[r2SCAN] N2TeZr2 in P42/nmc, No. 137: formation enthalpy = -1.6 eV atom⁻¹
[r2SCAN] Sr5Sn2IF in I4/mcm: formation enthalpy = -1.5 eV atom⁻¹
[revTPSS] GaIn2N2Ni7 in Amm2, No. 38: formation enthalpy = -0.1 eV atom⁻¹
[r2SCAN] AlCoGeO5 in Cc, No. 9, without spin polarization: formation enthalpy = -2.1 eV atom⁻¹